Relaxed structures from a DFT study of WCl6 adsorbed on Si(100)-(2×1), with one OH and one H on each dimer, and every OH on the same side of the row

They can include metastable forms and reference structures, such as a clean host or a free molecule. Learned potentials proposed many of the starting structures, and made any amorphous part.

A slab (Cl6H24O4Si56W), relaxed in r2SCAN+rVV10 with the first 32 atoms held:
91
Lattice="10.8715 0 0 0 10.8715 0 0 0 32" pbc="T T F"
H 0.806 0.806 5.006
H 6.239 0.804 5
H 1.912 1.912 5.006
H 7.35 1.914 5
H 3.524 3.524 5.006
H 8.957 3.522 5
H 4.63 4.63 5.006
H 10.068 4.632 5
H 0.804 6.239 5
H 6.242 6.242 5.006
H 7.348 7.348 5.006
H 1.914 7.35 5
H 3.522 8.957 5
H 8.959 8.959 5.006
H 4.632 10.068 5
H 10.066 10.066 5.006
Si 0 0 5.928
Si 5.436 0 5.928
Si 2.718 2.718 5.928
Si 8.154 2.718 5.928
Si 0 5.436 5.928
Si 5.436 5.436 5.928
Si 2.718 8.154 5.928
Si 8.154 8.154 5.928
Si 4.077 1.359 7.287
Si 9.513 1.359 7.287
Si 1.359 4.077 7.287
Si 6.795 4.077 7.287
Si 4.077 6.795 7.287
Si 9.513 6.795 7.287
Si 1.359 9.513 7.287
Si 6.795 9.513 7.287
Si 8.131 0.02 8.646
Si 5.45 2.692 8.645
Si 10.851 2.746 8.648
Si 8.184 5.421 8.646
Si 2.69 5.457 8.648
Si 0.015 8.124 8.646
Si 5.416 8.177 8.646
Si 2.744 10.857 8.645
Si 1.371 1.377 9.924
Si 4.06 4.066 9.925
Si 6.809 6.807 9.924
Si 9.501 9.499 9.924
Si 6.792 1.356 10.077
Si 9.528 4.095 10.085
Si 1.342 6.78 10.086
Si 4.08 9.515 10.077
Si 5.462 5.408 11.203
Si 0.029 10.846 11.201
Si 2.705 2.731 11.29
Si 8.143 8.165 11.286
Si 8.165 2.724 11.457
Si 0.004 5.432 11.54
Si 2.712 8.143 11.457
Si 5.442 10.865 11.491
Si 9.602 1.272 12.639
Si 4.163 6.705 12.641
Si 4.016 1.42 12.732
Si 6.739 4.141 12.712
Si 1.295 9.569 12.711
Si 1.428 4.007 12.839
Si 9.431 6.877 12.779
Si 6.851 9.456 12.791
Si 2.236 0.47 13.939
Si 4.966 3.199 13.94
Si 0.48 2.123 13.965
Si 3.312 4.954 13.967
Si 7.604 5.945 13.956
Si 5.879 7.638 13.962
Si 10.363 8.704 13.956
Si 8.669 10.429 13.96
H 2.591 0.087 15.337
H 5.349 2.844 15.338
H 7.881 5.536 15.362
H 10.772 8.428 15.361
O 8.287 0.102 15.47
O 10.685 2.251 15.479
Cl 10.795 5.521 15.488
O 3.186 5.62 15.481
O 5.339 8.024 15.472
H 8.888 0.775 15.817
H 4.667 7.425 15.824
H 0.334 2.656 16.189
H 2.783 5.1 16.193
Cl 9.068 7.249 17.668
Cl 1.483 3.933 17.775
Cl 9.066 3.989 17.757
W 10.663 5.638 17.788
Cl 1.454 7.22 17.784
Cl 10.701 5.578 20.061

A slab (Cl6H24O4Si56W), relaxed in r2SCAN+rVV10 with the first 32 atoms held:
91
Lattice="10.8715 0 0 0 10.8715 0 0 0 32" pbc="T T F"
H 0.806 0.806 5.006
H 6.239 0.804 5
H 1.912 1.912 5.006
H 7.35 1.914 5
H 3.524 3.524 5.006
H 8.957 3.522 5
H 4.63 4.63 5.006
H 10.068 4.632 5
H 0.804 6.239 5
H 6.242 6.242 5.006
H 7.348 7.348 5.006
H 1.914 7.35 5
H 3.522 8.957 5
H 8.959 8.959 5.006
H 4.632 10.068 5
H 10.066 10.066 5.006
Si 0 0 5.928
Si 5.436 0 5.928
Si 2.718 2.718 5.928
Si 8.154 2.718 5.928
Si 0 5.436 5.928
Si 5.436 5.436 5.928
Si 2.718 8.154 5.928
Si 8.154 8.154 5.928
Si 4.077 1.359 7.287
Si 9.513 1.359 7.287
Si 1.359 4.077 7.287
Si 6.795 4.077 7.287
Si 4.077 6.795 7.287
Si 9.513 6.795 7.287
Si 1.359 9.513 7.287
Si 6.795 9.513 7.287
Si 8.133 0.029 8.648
Si 5.465 2.703 8.647
Si 10.844 2.739 8.648
Si 8.169 5.407 8.647
Si 2.699 5.459 8.647
Si 0.026 8.139 8.646
Si 5.412 8.173 8.647
Si 2.733 10.846 8.646
Si 1.343 1.349 9.922
Si 4.09 4.089 9.925
Si 6.783 6.782 9.925
Si 9.523 9.529 9.922
Si 6.808 1.373 10.085
Si 9.499 4.064 10.085
Si 1.365 6.799 10.078
Si 4.072 9.507 10.078
Si 2.737 2.696 11.205
Si 8.176 8.135 11.205
Si 10.86 0.012 11.285
Si 5.433 5.439 11.287
Si 5.445 0 11.46
Si 8.158 2.714 11.535
Si 0 5.426 11.46
Si 2.723 8.149 11.501
Si 4.016 1.421 12.703
Si 1.442 3.987 12.656
Si 9.451 6.856 12.703
Si 6.885 9.43 12.656
Si 1.292 9.58 12.741
Si 9.582 1.289 12.823
Si 6.721 4.151 12.78
Si 4.139 6.732 12.786
Si 2.249 0.491 13.948
Si 10.381 8.622 13.948
Si 0.578 2.227 13.981
Si 4.897 3.213 13.951
Si 3.178 4.912 13.966
Si 7.659 5.975 13.95
Si 5.96 7.694 13.966
Si 8.645 10.294 13.981
H 2.64 0.131 15.342
H 5.177 2.777 15.346
H 8.095 5.694 15.346
H 10.741 8.231 15.342
O 0.41 2.75 15.544
O 2.666 5.32 15.482
O 5.552 8.205 15.482
O 8.12 10.462 15.544
Cl 8.102 2.769 15.701
H 7.971 0.492 15.861
H 10.38 2.901 15.861
H 2.048 4.704 15.893
H 6.167 8.824 15.892
Cl 6.11 4.761 17.306
Cl 6.042 1.578 17.923
Cl 9.295 4.834 17.918
W 7.645 3.229 18.02
Cl 9.23 1.646 18.518
Cl 7.231 3.646 20.204

A slab (Cl6H24O4Si56W), relaxed in r2SCAN+rVV10 with the first 32 atoms held:
91
Lattice="10.8715 0 0 0 10.8715 0 0 0 32" pbc="T T F"
H 0.806 0.806 5.006
H 6.239 0.804 5
H 1.912 1.912 5.006
H 7.35 1.914 5
H 3.524 3.524 5.006
H 8.957 3.522 5
H 4.63 4.63 5.006
H 10.068 4.632 5
H 0.804 6.239 5
H 6.242 6.242 5.006
H 7.348 7.348 5.006
H 1.914 7.35 5
H 3.522 8.957 5
H 8.959 8.959 5.006
H 4.632 10.068 5
H 10.066 10.066 5.006
Si 0 0 5.928
Si 5.436 0 5.928
Si 2.718 2.718 5.928
Si 8.154 2.718 5.928
Si 0 5.436 5.928
Si 5.436 5.436 5.928
Si 2.718 8.154 5.928
Si 8.154 8.154 5.928
Si 4.077 1.359 7.287
Si 9.513 1.359 7.287
Si 1.359 4.077 7.287
Si 6.795 4.077 7.287
Si 4.077 6.795 7.287
Si 9.513 6.795 7.287
Si 1.359 9.513 7.287
Si 6.795 9.513 7.287
Si 8.131 0.022 8.644
Si 5.448 2.702 8.649
Si 10.851 2.746 8.646
Si 8.179 5.418 8.648
Si 2.691 5.457 8.649
Si 0.024 8.122 8.645
Si 5.416 8.175 8.645
Si 2.743 10.852 8.645
Si 1.367 1.372 9.92
Si 4.06 4.077 9.938
Si 6.796 6.798 9.928
Si 9.51 9.501 9.912
Si 6.795 1.364 10.071
Si 9.527 4.091 10.084
Si 1.351 6.78 10.091
Si 4.079 9.508 10.076
Si 5.438 5.431 11.243
Si 0.019 10.853 11.206
Si 2.703 2.722 11.282
Si 8.165 8.148 11.255
Si 8.164 2.726 11.463
Si 0.01 5.425 11.534
Si 2.722 8.137 11.476
Si 5.442 10.869 11.471
Si 9.599 1.277 12.66
Si 4.019 1.415 12.725
Si 6.737 4.146 12.715
Si 4.144 6.712 12.732
Si 6.869 9.45 12.723
Si 1.297 9.575 12.701
Si 1.429 3.996 12.824
Si 9.44 6.869 12.768
Si 2.238 0.47 13.937
Si 4.979 3.183 13.941
Si 10.373 8.696 13.941
Si 8.66 10.399 13.936
Si 0.484 2.127 13.978
Si 3.296 4.896 14.014
Si 7.614 5.95 13.952
Si 5.916 7.669 13.957
H 2.599 0.077 15.332
H 5.365 2.808 15.333
H 10.791 8.418 15.343
H 7.888 5.549 15.358
O 10.703 2.256 15.497
Cl 10.778 5.461 15.502
O 5.389 8.092 15.467
O 8.187 10.858 15.456
O 3.125 5.191 15.622
H 8.764 0.626 15.891
H 2.619 5.946 15.943
H 5.992 8.595 16.022
H 0.33 2.704 16.194
Cl 9.056 7.429 17.446
Cl 8.772 4.214 17.741
Cl 1.437 7.174 17.744
W 10.519 5.694 17.799
Cl 1.126 3.925 18.083
Cl 10.372 5.936 20.057

A slab (Cl6H24O4Si56W), relaxed in r2SCAN+rVV10 with the first 32 atoms held:
91
Lattice="10.8715 0 0 0 10.8715 0 0 0 32" pbc="T T F"
H 0.806 0.806 5.006
H 6.239 0.804 5
H 1.912 1.912 5.006
H 7.35 1.914 5
H 3.524 3.524 5.006
H 8.957 3.522 5
H 4.63 4.63 5.006
H 10.068 4.632 5
H 0.804 6.239 5
H 6.242 6.242 5.006
H 7.348 7.348 5.006
H 1.914 7.35 5
H 3.522 8.957 5
H 8.959 8.959 5.006
H 4.632 10.068 5
H 10.066 10.066 5.006
Si 0 0 5.928
Si 5.436 0 5.928
Si 2.718 2.718 5.928
Si 8.154 2.718 5.928
Si 0 5.436 5.928
Si 5.436 5.436 5.928
Si 2.718 8.154 5.928
Si 8.154 8.154 5.928
Si 4.077 1.359 7.287
Si 9.513 1.359 7.287
Si 1.359 4.077 7.287
Si 6.795 4.077 7.287
Si 4.077 6.795 7.287
Si 9.513 6.795 7.287
Si 1.359 9.513 7.287
Si 6.795 9.513 7.287
Si 8.134 0.024 8.644
Si 5.46 2.704 8.646
Si 10.848 2.738 8.644
Si 8.168 5.412 8.646
Si 2.697 5.464 8.646
Si 0.03 8.136 8.646
Si 5.408 8.175 8.646
Si 2.736 10.842 8.646
Si 1.35 1.347 9.921
Si 4.085 4.094 9.926
Si 6.774 6.785 9.926
Si 9.523 9.521 9.922
Si 6.799 1.363 10.075
Si 9.512 4.075 10.075
Si 1.374 6.809 10.086
Si 4.064 9.499 10.086
Si 2.74 2.697 11.207
Si 8.171 8.131 11.207
Si 10.868 0.002 11.273
Si 5.422 5.447 11.289
Si 8.159 2.716 11.485
Si 0.012 5.438 11.457
Si 2.727 8.146 11.533
Si 5.434 10.865 11.457
Si 4.016 1.42 12.707
Si 1.445 3.991 12.659
Si 6.735 4.142 12.735
Si 9.451 6.854 12.702
Si 6.869 9.422 12.658
Si 9.574 1.299 12.766
Si 4.144 6.72 12.838
Si 1.288 9.591 12.769
Si 2.219 0.542 13.948
Si 4.953 3.192 13.939
Si 7.681 5.927 13.941
Si 10.334 8.654 13.933
Si 8.613 10.342 13.932
Si 0.512 2.254 13.95
Si 3.196 4.847 13.979
Si 6.004 7.667 13.98
H 2.636 0.26 15.35
H 5.311 2.802 15.335
H 8.074 5.565 15.336
H 10.583 8.251 15.344
O 0.074 2.741 15.471
O 2.535 4.976 15.495
Cl 2.593 8.198 15.519
O 5.705 8.168 15.527
O 7.993 10.612 15.455
H 6.254 8.895 15.847
H 0.658 3.398 15.871
H 8.579 0.131 16.111
H 3.03 5.414 16.202
Cl 0.801 10.099 17.46
Cl 0.6 6.865 17.699
W 2.315 8.393 17.794
Cl 4.035 9.91 17.842
Cl 3.829 6.648 18.066
Cl 2.087 8.55 20.061

A slab (Cl6H24O4Si56W), relaxed in r2SCAN+rVV10 with the first 32 atoms held:
91
Lattice="10.8715 0 0 0 10.8715 0 0 0 32" pbc="T T F"
H 0.806 0.806 5.006
H 6.239 0.804 5
H 1.912 1.912 5.006
H 7.35 1.914 5
H 3.524 3.524 5.006
H 8.957 3.522 5
H 4.63 4.63 5.006
H 10.068 4.632 5
H 0.804 6.239 5
H 6.242 6.242 5.006
H 7.348 7.348 5.006
H 1.914 7.35 5
H 3.522 8.957 5
H 8.959 8.959 5.006
H 4.632 10.068 5
H 10.066 10.066 5.006
Si 0 0 5.928
Si 5.436 0 5.928
Si 2.718 2.718 5.928
Si 8.154 2.718 5.928
Si 0 5.436 5.928
Si 5.436 5.436 5.928
Si 2.718 8.154 5.928
Si 8.154 8.154 5.928
Si 4.077 1.359 7.287
Si 9.513 1.359 7.287
Si 1.359 4.077 7.287
Si 6.795 4.077 7.287
Si 4.077 6.795 7.287
Si 9.513 6.795 7.287
Si 1.359 9.513 7.287
Si 6.795 9.513 7.287
Si 8.134 0.014 8.639
Si 5.46 2.695 8.63
Si 10.849 2.743 8.64
Si 8.163 5.428 8.648
Si 2.696 5.464 8.643
Si 5.414 8.174 8.65
Si 2.752 10.834 8.641
Si 0.014 8.141 8.657
Si 1.361 1.341 9.894
Si 4.077 4.068 9.903
Si 6.767 6.787 9.951
Si 9.483 9.506 9.953
Si 6.798 1.356 10.055
Si 9.516 4.099 10.065
Si 1.385 6.823 10.085
Si 4.091 9.505 10.1
Si 2.731 2.69 11.199
Si 0.024 10.854 11.228
Si 5.42 5.396 11.262
Si 8.106 8.146 11.299
Si 8.165 2.708 11.43
Si 5.44 0.022 11.479
Si 0.011 5.469 11.451
Si 2.748 8.157 11.532
Si 1.446 4.011 12.629
Si 3.999 1.432 12.724
Si 9.651 1.355 12.662
Si 6.73 4.079 12.702
Si 9.47 6.89 12.736
Si 4.107 6.625 12.786
Si 1.302 9.604 12.753
Si 6.96 9.613 12.769
Si 2.183 0.568 13.941
Si 0.514 2.298 13.897
Si 7.789 5.769 13.931
Si 8.773 10.501 13.943
Si 4.941 3.191 13.956
Si 3.159 4.826 13.984
Si 10.38 8.695 13.97
O 6.202 8.838 14.087
Si 5.909 7.211 14.17
H 5.325 2.797 15.344
H 8.212 5.326 15.291
Cl 2.949 8.336 15.319
O 8.203 0.044 15.444
H 2.499 0.301 15.369
O 10.862 2.744 15.406
H 10.711 8.325 15.375
O 2.434 4.997 15.454
H 5.79 9.913 15.485
H 0.556 3.383 15.857
H 8.755 0.619 15.984
H 2.79 5.508 16.201
Cl 5.546 6.781 16.235
Cl 5.173 10.458 16.52
W 3.892 8.478 17.431
Cl 2.703 6.641 18.202
Cl 2.333 9.945 18.2
Cl 5.489 8.359 19.007

A slab (Cl6H24O4Si56W, net moment 1 μB), relaxed in r2SCAN+rVV10 with the first 32 atoms held:
91
Lattice="10.8715 0 0 0 10.8715 0 0 0 32" pbc="T T F"
H 0.806 0.806 5.006
H 6.239 0.804 5
H 1.912 1.912 5.006
H 7.35 1.914 5
H 3.524 3.524 5.006
H 8.957 3.522 5
H 4.63 4.63 5.006
H 10.068 4.632 5
H 0.804 6.239 5
H 6.242 6.242 5.006
H 7.348 7.348 5.006
H 1.914 7.35 5
H 3.522 8.957 5
H 8.959 8.959 5.006
H 4.632 10.068 5
H 10.066 10.066 5.006
Si 0 0 5.928
Si 5.436 0 5.928
Si 2.718 2.718 5.928
Si 8.154 2.718 5.928
Si 0 5.436 5.928
Si 5.436 5.436 5.928
Si 2.718 8.154 5.928
Si 8.154 8.154 5.928
Si 4.077 1.359 7.287
Si 9.513 1.359 7.287
Si 1.359 4.077 7.287
Si 6.795 4.077 7.287
Si 4.077 6.795 7.287
Si 9.513 6.795 7.287
Si 1.359 9.513 7.287
Si 6.795 9.513 7.287
Si 8.132 0.02 8.648
Si 5.45 2.692 8.646
Si 8.184 5.421 8.647
Si 0.015 8.124 8.648
Si 5.416 8.176 8.648
Si 2.744 10.858 8.646
Si 10.851 2.746 8.651
Si 2.69 5.456 8.651
Si 1.372 1.376 9.925
Si 4.061 4.065 9.925
Si 6.809 6.807 9.925
Si 9.501 9.498 9.925
Si 6.793 1.357 10.076
Si 9.529 4.096 10.086
Si 1.341 6.779 10.087
Si 4.079 9.515 10.077
Si 5.463 5.408 11.204
Si 0.028 10.845 11.205
Si 2.705 2.732 11.293
Si 8.147 8.16 11.287
Si 8.164 2.726 11.465
Si 2.71 8.144 11.465
Si 5.442 10.866 11.495
Si 0.003 5.433 11.551
Si 9.603 1.273 12.639
Si 4.163 6.704 12.639
Si 4.016 1.42 12.734
Si 6.739 4.145 12.719
Si 1.291 9.569 12.72
Si 1.43 4.006 12.84
Si 9.43 6.878 12.786
Si 6.853 9.454 12.785
Si 2.239 0.469 13.948
Si 4.968 3.196 13.947
Si 0.483 2.12 13.979
Si 3.317 4.953 13.979
Si 7.608 5.946 13.972
Si 5.882 7.635 13.97
Si 10.361 8.7 13.972
Si 8.672 10.426 13.969
H 2.6 0.081 15.343
H 5.356 2.836 15.342
H 7.893 5.54 15.375
H 10.766 8.417 15.376
O 8.268 0.105 15.467
O 10.682 2.241 15.484
Cl 10.808 5.506 15.489
O 3.197 5.625 15.484
O 5.331 8.038 15.468
H 8.869 0.766 15.838
H 4.671 7.438 15.839
H 0.311 2.663 16.201
H 2.778 5.126 16.203
Cl 1.53 3.9 17.729
Cl 9.098 7.226 17.703
Cl 9.08 3.965 17.78
W 10.695 5.606 17.815
Cl 1.48 7.207 17.783
Cl 10.775 5.506 20.076

A slab (Cl6H24O4Si56W, net moment 1 μB), relaxed in r2SCAN+rVV10 with the first 32 atoms held:
91
Lattice="10.8715 0 0 0 10.8715 0 0 0 32" pbc="T T F"
H 0.806 0.806 5.006
H 6.239 0.804 5
H 1.912 1.912 5.006
H 7.35 1.914 5
H 3.524 3.524 5.006
H 8.957 3.522 5
H 4.63 4.63 5.006
H 10.068 4.632 5
H 0.804 6.239 5
H 6.242 6.242 5.006
H 7.348 7.348 5.006
H 1.914 7.35 5
H 3.522 8.957 5
H 8.959 8.959 5.006
H 4.632 10.068 5
H 10.066 10.066 5.006
Si 0 0 5.928
Si 5.436 0 5.928
Si 2.718 2.718 5.928
Si 8.154 2.718 5.928
Si 0 5.436 5.928
Si 5.436 5.436 5.928
Si 2.718 8.154 5.928
Si 8.154 8.154 5.928
Si 4.077 1.359 7.287
Si 9.513 1.359 7.287
Si 1.359 4.077 7.287
Si 6.795 4.077 7.287
Si 4.077 6.795 7.287
Si 9.513 6.795 7.287
Si 1.359 9.513 7.287
Si 6.795 9.513 7.287
Si 8.133 0.029 8.649
Si 5.464 2.703 8.648
Si 10.844 2.739 8.649
Si 8.169 5.408 8.648
Si 2.7 5.459 8.649
Si 0.026 8.139 8.646
Si 5.413 8.172 8.649
Si 2.733 10.846 8.646
Si 1.343 1.349 9.922
Si 4.09 4.089 9.927
Si 6.783 6.781 9.927
Si 9.524 9.529 9.922
Si 6.808 1.374 10.086
Si 9.498 4.064 10.086
Si 1.364 6.799 10.078
Si 4.073 9.508 10.078
Si 2.736 2.696 11.207
Si 8.176 8.136 11.207
Si 10.862 0.01 11.285
Si 5.437 5.435 11.289
Si 5.445 0.002 11.466
Si 8.157 2.715 11.542
Si 10.87 5.427 11.466
Si 2.723 8.149 11.504
Si 4.016 1.425 12.708
Si 1.441 3.987 12.657
Si 9.448 6.856 12.707
Si 6.885 9.431 12.656
Si 1.292 9.58 12.743
Si 9.584 1.287 12.819
Si 6.72 4.151 12.79
Si 4.142 6.731 12.782
Si 2.252 0.488 13.955
Si 0.58 2.221 13.991
Si 4.898 3.212 13.964
Si 3.18 4.91 13.975
Si 7.662 5.972 13.964
Si 5.964 7.691 13.974
Si 10.383 8.62 13.954
Si 8.65 10.291 13.992
H 2.647 0.126 15.346
H 10.745 8.226 15.346
H 5.181 2.772 15.356
H 8.101 5.689 15.356
O 0.407 2.741 15.548
O 2.664 5.344 15.477
O 5.536 8.208 15.478
O 8.13 10.463 15.55
Cl 8.121 2.747 15.672
H 7.954 0.494 15.858
H 10.375 2.905 15.86
H 2.071 4.727 15.923
H 6.152 8.808 15.916
Cl 6.123 4.743 17.288
Cl 6.036 1.565 17.916
Cl 9.304 4.829 17.913
W 7.656 3.211 18.024
Cl 9.243 1.621 18.48
Cl 7.258 3.613 20.211

A slab (Cl6H24O4Si56W, net moment 2 μB), relaxed in r2SCAN+rVV10 with the first 32 atoms held:
91
Lattice="10.8715 0 0 0 10.8715 0 0 0 32" pbc="T T F"
H 0.806 0.806 5.006
H 6.239 0.804 5
H 1.912 1.912 5.006
H 7.35 1.914 5
H 3.524 3.524 5.006
H 8.957 3.522 5
H 4.63 4.63 5.006
H 10.068 4.632 5
H 0.804 6.239 5
H 6.242 6.242 5.006
H 7.348 7.348 5.006
H 1.914 7.35 5
H 3.522 8.957 5
H 8.959 8.959 5.006
H 4.632 10.068 5
H 10.066 10.066 5.006
Si 0 0 5.928
Si 5.436 0 5.928
Si 2.718 2.718 5.928
Si 8.154 2.718 5.928
Si 0 5.436 5.928
Si 5.436 5.436 5.928
Si 2.718 8.154 5.928
Si 8.154 8.154 5.928
Si 4.077 1.359 7.287
Si 9.513 1.359 7.287
Si 1.359 4.077 7.287
Si 6.795 4.077 7.287
Si 4.077 6.795 7.287
Si 9.513 6.795 7.287
Si 1.359 9.513 7.287
Si 6.795 9.513 7.287
Si 8.133 0.014 8.64
Si 5.46 2.696 8.63
Si 10.85 2.742 8.64
Si 8.162 5.429 8.648
Si 2.696 5.464 8.643
Si 5.414 8.174 8.65
Si 2.753 10.833 8.64
Si 0.014 8.142 8.658
Si 1.361 1.339 9.892
Si 4.076 4.068 9.904
Si 6.766 6.788 9.952
Si 9.482 9.506 9.954
Si 6.797 1.356 10.055
Si 9.515 4.099 10.063
Si 1.385 6.824 10.085
Si 4.091 9.504 10.1
Si 2.73 2.687 11.197
Si 0.026 10.852 11.226
Si 5.418 5.398 11.264
Si 8.105 8.146 11.302
Si 8.164 2.709 11.429
Si 0.009 5.47 11.449
Si 5.439 0.022 11.481
Si 2.749 8.158 11.534
Si 1.441 4.008 12.623
Si 3.996 1.43 12.726
Si 9.65 1.353 12.655
Si 6.728 4.079 12.701
Si 9.469 6.889 12.737
Si 4.103 6.623 12.792
Si 1.303 9.604 12.755
Si 6.961 9.616 12.773
Si 2.179 0.569 13.943
Si 0.51 2.297 13.894
Si 7.788 5.767 13.934
Si 8.778 10.502 13.944
Si 4.94 3.189 13.955
Si 3.154 4.819 13.979
Si 10.381 8.694 13.969
O 6.195 8.834 14.088
Si 5.904 7.203 14.18
H 5.323 2.803 15.344
H 8.213 5.321 15.291
Cl 2.943 8.319 15.313
O 8.232 0.055 15.448
H 2.491 0.303 15.371
O 10.853 2.741 15.401
H 10.71 8.325 15.374
H 5.723 9.816 15.396
O 2.437 4.976 15.454
H 0.544 3.38 15.857
H 8.781 0.648 15.97
H 2.755 5.554 16.165
Cl 5.582 6.814 16.261
Cl 5.214 10.483 16.431
W 3.839 8.511 17.463
Cl 2.7 6.643 18.209
Cl 2.42 10.02 18.343
Cl 5.507 8.434 19.016

A slab (H24O4Si56), relaxed in r2SCAN+rVV10 with the first 32 atoms held:
84
Lattice="10.8715 0 0 0 10.8715 0 0 0 28" pbc="T T F"
H 0.806 0.806 5.006
H 6.239 0.804 5
H 1.912 1.912 5.006
H 7.35 1.914 5
H 3.524 3.524 5.006
H 8.957 3.522 5
H 4.63 4.63 5.006
H 10.068 4.632 5
H 0.804 6.239 5
H 6.242 6.242 5.006
H 7.348 7.348 5.006
H 1.914 7.35 5
H 3.522 8.957 5
H 8.959 8.959 5.006
H 4.632 10.068 5
H 10.066 10.066 5.006
Si 0 0 5.928
Si 5.436 0 5.928
Si 2.718 2.718 5.928
Si 8.154 2.718 5.928
Si 0 5.436 5.928
Si 5.436 5.436 5.928
Si 2.718 8.154 5.928
Si 8.154 8.154 5.928
Si 4.077 1.359 7.287
Si 9.513 1.359 7.287
Si 1.359 4.077 7.287
Si 6.795 4.077 7.287
Si 4.077 6.795 7.287
Si 9.513 6.795 7.287
Si 1.359 9.513 7.287
Si 6.795 9.513 7.287
Si 8.136 0.014 8.644
Si 5.457 2.7 8.631
Si 10.847 2.745 8.644
Si 8.178 5.415 8.635
Si 2.69 5.462 8.649
Si 5.415 8.176 8.64
Si 2.741 10.846 8.64
Si 0.016 8.138 8.666
Si 1.353 1.351 9.911
Si 4.075 4.071 9.909
Si 6.773 6.768 9.909
Si 9.481 9.503 9.966
Si 6.815 1.378 10.055
Si 9.52 4.097 10.076
Si 1.37 6.807 10.105
Si 4.076 9.506 10.076
Si 2.721 2.706 11.221
Si 5.435 5.411 11.235
Si 8.113 8.084 11.272
Si 0.017 10.861 11.252
Si 5.422 0.042 11.432
Si 8.165 2.736 11.464
Si 10.858 5.461 11.497
Si 2.767 8.137 11.514
Si 6.979 9.613 12.625
Si 4.008 1.438 12.72
Si 9.674 1.393 12.709
Si 1.459 4.032 12.69
Si 6.731 4.138 12.716
Si 1.32 9.577 12.732
Si 4.253 6.734 12.75
Si 9.395 6.85 12.794
Si 2.231 0.508 13.941
Si 4.937 3.221 13.926
Si 3.235 4.946 13.905
Si 10.386 8.673 13.935
Si 8.777 10.467 13.858
Si 0.576 2.273 13.958
Si 7.614 5.879 14.029
O 6.225 8.967 14.101
Si 5.672 7.253 14.604
H 6.551 9.484 14.868
H 2.614 0.142 15.338
H 5.301 2.846 15.326
H 8.175 5.301 15.29
O 7.956 10.673 15.316
O 2.675 5.32 15.431
H 10.71 8.356 15.359
O 0.079 2.676 15.49
H 0.586 3.374 15.917
H 3.248 5.924 15.921
H 8.421 0.179 16.066
